First-principles data

| formula | space group | case | functional | remark | result |
|---|---|---|---|---|---|
| monoclinic CoGe | C2/m | (100) surface, 11.6 Å film | BLYP | - | density of states within about 0.2 eV of the Fermi level 0.743 states/eV per atom |
| (11-20) TiTaC2 surface | #166 | 4.6-Å-thick slab | DFT-PBEsol | - | density of states within about 0.2 eV of the Fermi level 0.551 states/eV per atom |
| Hf5ZrN6 | C2/m | (100) surface, 20.3 Å film | rev-vdW-DF2 | - | density of states within about 0.2 eV of the Fermi level 0.311 states/eV per atom |
| L12 PtAu3 | Pm-3m | (111) surface, 9.3 Å film | DFT-PBEsol | doubtful | density of states within about 0.2 eV of the Fermi level 0.505 states/eV per atom |
| (110) LuReNiAl surface | #216 | 6.7-Å-thick slab | DFT-PBE | - | density of states within about 0.2 eV of the Fermi level 0.984 states/eV per atom |
| LaNi2P2 | #139 | - | DFT (LDA) | - | density of states within about 0.2 eV of the Fermi level 0.351 states/eV per atom |
| YAlSi | Cmcm | (100) surface, 6.0 Å film | DFT-PBEsol | - | density of states within about 0.2 eV of the Fermi level 0.464 states/eV per atom |
| (110) TaAl surface | #123 | 6.0-Å-thick slab | DFT-PBEsol | - | density of states within about 0.2 eV of the Fermi level 0.696 states/eV per atom |
| (110) Zr2CO surface | #123 | 9.2-Å-thick slab | LDA (VWN) | - | density of states within about 0.2 eV of the Fermi level 0.403 states/eV per atom |
| NbWSi4 | #12 | - | DFT-PBE | - | density of states within about 0.2 eV of the Fermi level 0.264 states/eV per atom |
| YCu | Pm-3m | (110) surface, 14.7 Å film | DFT-PBEsol | - | density of states within about 0.2 eV of the Fermi level 0.764 states/eV per atom |
| Au3Zn | Pm-3m | (111) surface, 9.3 Å film | DFT-PBE | doubtful: the k-mesh, or the interpolation on it, may be too coarse | density of states within about 0.2 eV of the Fermi level 0.229 states/eV per atom |
| (111) YPb3 surface | #221 | 17.0-Å-thick slab | DFT (r2SCAN) | doubtful | density of states within about 0.2 eV of the Fermi level 0.648 states/eV per atom |
| (100) D022 titanium trialuminide surface | #139 | 11.5-Å-thick slab | DFT (LDA) | - | density of states within about 0.2 eV of the Fermi level 0.643 states/eV per atom |
| RuNiAl2 | P4/mmm | (110) surface, 8.4 Å film | DFT-PBEsol | - | density of states within about 0.2 eV of the Fermi level 0.549 states/eV per atom |
| CuFeCl4 | C2/m | sheet, 2 layers | DFT (LDA) | - | density of states within about 0.2 eV of the Fermi level 0.611 states/eV per atom; spin polarisation near the Fermi level -85.89 %; largest spin moment on one atom 3.571 μB |
| YNi2B2C (yttrium nickel borocarbide) | #139 | (100) slab, 7.0-Å-thick slab | DFT-PBE | - | density of states within about 0.2 eV of the Fermi level 0.481 states/eV per atom |
| CdI2-type ferrous bromide | - | ultrathin sheet, 1 monolayer | DFT (LDA) | - | density of states within about 0.2 eV of the Fermi level 0.865 states/eV per atom; spin polarisation near the Fermi level -99.99 %; largest spin moment on one atom 3.410 μB |
| LaNi2SiGe | #107 | - | DFT (LDA) | - | density of states within about 0.2 eV of the Fermi level 0.783 states/eV per atom |
| CoNiSi4 | #166 | - | DFT-PBEsol | - | density of states within about 0.2 eV of the Fermi level 0.179 states/eV per atom |
| (100) rutile-type chromium(IV) oxide surface | - | 8.8-Å-thick slab | DFT-PBEsol | - | density of states within about 0.2 eV of the Fermi level 0.373 states/eV per atom; spin polarisation near the Fermi level 99.95 %; largest spin moment on one atom 2.134 μB |
| (100) SnPtTe4 surface | #12 | 21.9-Å-thick slab | DFT-PBE | - | density of states within about 0.2 eV of the Fermi level 0.392 states/eV per atom |
| Mo2NiB2 (molybdenum nickel boride) | #71 | - | DFT (r2SCAN) | - | density of states within about 0.2 eV of the Fermi level 0.339 states/eV per atom |
| (010) cubic palladium diselenide surface | - | 12.5-Å-thick slab | DFT-PBEsol | - | density of states within about 0.2 eV of the Fermi level 0.460 states/eV per atom |
| Cs (caesium) | #225 | (110) slab, 16.1-Å-thick slab | DFT-PBEsol | - | density of states within about 0.2 eV of the Fermi level 1.224 states/eV per atom |
| Pt3TeSSe4 | Cm | (010) surface, 7.6 Å film | DFT-PBEsol | - | density of states within about 0.2 eV of the Fermi level 0.508 states/eV per atom |
| 3R-niobium disulphide | #160 | ultrathin sheet, 2-layer stack | DFT (LDA) | - | density of states within about 0.2 eV of the Fermi level 0.905 states/eV per atom |
| MgHg2 | - | (001) film, about 14 Å thick (on the ordered crystal's own axes), with Ag for the outermost Hg | vdW-DF-C09 | - | density of states within about 0.2 eV of the Fermi level 0.374 states/eV per atom |
| TaMoSe4 | #8 | - | DFT (LDA) | - | density of states within about 0.2 eV of the Fermi level 0.581 states/eV per atom |
| (10-10) PtCuSn2 surface | #164 | 14.1-Å-thick slab | DFT (LDA) | doubtful: the k-mesh, or the interpolation on it, may be too coarse | density of states within about 0.2 eV of the Fermi level 0.398 states/eV per atom |
| Hf3Si2 | P4/mbm | (100) surface, 3.5 Å film | DFT-PBEsol | - | density of states within about 0.2 eV of the Fermi level 1.250 states/eV per atom |
| (001) FeB-type titanium monosilicide surface | #62 | 7.4-Å-thick slab | DFT-PBEsol | - | density of states within about 0.2 eV of the Fermi level 1.004 states/eV per atom |